compound	symmetry	system	functional	remark	result
Ca-Hf codoped zincblende Al0.75Sc0.25N with 2.08% and 2.08% of the cations replaced, respectively	-	zero pressure, one Al34Sc12HfCaN48 SQS	r2SCAN+rVV10	-	effective coordination number of Hf 4.0; d_mean(Hf), bond length 2.041 Å; effective coordination number of N 3.8; d_mean(N), bond length 1.942 Å
rutile SnO2	P42/mnm	P on O's site	DFT-r2SCAN	-	phosphorus Bader net charge at a total defect charge of +5 2.34 e; phosphorus Bader net charge at a total defect charge of +3 1.32 e; phosphorus Bader net charge at a total defect charge of +1 0.15 e; phosphorus Bader net charge at a total defect charge of 0 -0.58 e
gaseous n-C5H12⁺	-	doublet, cation of: pentane	ωB97X-D3(BJ)	-	smallest carbon-hydrogen bond distance 1.098 Å; largest carbon–hydrogen bond length 1.129 Å; minimum bond length d_min(C–C) 1.480 Å; C-C bond length (max.) 1.828 Å
In-Ga-O in the amorphous phase (In:Ga at. ratio 1:1)	-	O atom (bonded to 1 In and 2 Ga; 3.32 Å from the defect) (the lower in coupling of 2 such) at an O vacancy (charge +2; the missing O was bonded to 2 In and 1 Ga; nearest metals In at 2.1 Å, In at 2.7 Å, Ga at 3.0 Å, Ga at 3.1 Å and Ga at 3.2 Å)	LAK on r2SCAN geometries	such values missed their lab check; a learned potential made the glass; includes a lasting rearrangement of the glass	C_Q(¹⁷O) 2.83 MHz
BN(CH3)2 adsorbed on the Mo(321) surface	-	-	optB88-vdW//rev-vdW-DF2	the same calculation in rev-vdW-DF2 missed its lab check	ΔE_form (ref. BH3(g), NH3(g), CH4(g), H2(g)) -1.30 eV
hexagonal La2O3	P-3m1	N migration by the interstitial mechanism, path: the lowest for long-range travel within one plane, charge -3	DFT-PBEsol	not checked against measurements	minimum eigenvalue of ΔPij = Pij(saddle) − ⟨Pij(ground state)⟩, averaged over orientations, P being the elastic dipole tensor (positive for expansion) 3.5 eV; ΔP2 (ΔP1 ≤ ΔP2 ≤ ΔP3), principal values of the saddle-point elastic dipole minus the orientation-averaged ground-state dipole, positive = expansive 10.9 eV; maximum eigenvalue of the elastic dipole difference P_saddle − ⟨Pgs⟩, with ⟨ ⟩ the average over orientations (positive = expansive) 19.2 eV
tetragonal Lu2Pd2In	P4/mbm	r²SCAN geometry	DFT-HSE06	-	areal ballistic conductance for transport normal to the (001) plane 0.374 ×10¹⁵ S/m²; areal ballistic conductance for transport normal to the (100) plane 0.256 ×10¹⁵ S/m²; areal ballistic conductance for transport normal to the (110) plane 0.235 ×10¹⁵ S/m²; areal ballistic conductance for transport normal to the (101) plane 0.385 ×10¹⁵ S/m²; areal ballistic conductance for transport normal to the (111) plane 0.373 ×10¹⁵ S/m²
amorphous Si3N4 with surface densities of 4.3 NH2 and 4.3 NH per nm²	-	reaction [C5H7O2]* + Hf(NMe2)4 → NMe2* + [C5H7O2]Hf(NMe2)3 (Hf(NMe2)4 = tetrakis(dimethylamido)hafnium) at a full inhibitor layer of acetylacetone (enol) (bound by Hacac + NH2* → C5H7O2* + NH3; 3.4 per nm²), less one molecule per cell,, A = 1.16 nm², P = 10 Pa	transition-state theory on rev-vdW-DF2//r2SCAN+rVV10	not checked against measurements; from a constrained structure, not a true saddle; its edge-sharing tetrahedra may be unusually reactive; one patch of a glass that a learned potential made; the slab has a lower form; with estimated vibrations	log10 of the forward rate constant from the adsorbed state (s⁻¹) at 250 °C -26.8
aqueous-phase scission of the germanium–silicon bond in GeH2(SiH3)-SiH3 (a molecular model for SiGe) by HCl	-	adduct-free direct pathway, 1 M etchant as a preformed complex, 3 added explicit waters	ωB97M-V/SMD//B3LYP-D4	this method missed its lab check	E_elec(RC) rel. to isolated reactants -20.1 kJ/mol; electronic energy of the transition state relative to the separated reactants (Ge-Cl forms, Ge-Si breaks and H transfer) 124.2 kJ/mol; E_elec(PC) rel. to isolated reactants -37.0 kJ/mol
diffusion of the Al vacancy along the Σ5 (310)[001] symmetric tilt grain boundary in CsCl-type NiAl	-	-	DFT-PBEsol	not checked against measurements	ΔE_seg (reference: same defect in bulk NiAl, negative = segregation favored) -0.80 eV
HfSiO4	I41/amd	Cu on Hf's site, in its lowest form at each charge	DFT-HSE06	not checked against measurements	triple acceptor level (−2/−3) above Ev 5.25 eV; pressure coefficient of the (-2/-3) transition level relative to the valence band maximum 59 meV/GPa; pressure coefficient of the (-2/-3) transition level relative to the conduction band, as depth below the CBM -34 meV/GPa
Pca2_1 ZrO2 (011) slab in vacuum (8 cation layers)	-	bulk P ∥ c, 1×2 cell, 3 × [F⁻(ads) on the +P face, substitutional F_O on the −P face] per 76 Å² cell	one-shot HSE06 on r2SCAN+rVV10 orbitals and geometries	not checked against measurements; includes the effect of the field from its faces' net charge; it may have no barrier to the lower form; rough, as the bare film leaves this phase; only metastable	reaction energy ΔEr of the bare film with HF, releasing H2O, per pair of charges placed on the faces (negative if exothermic) -1.771 eV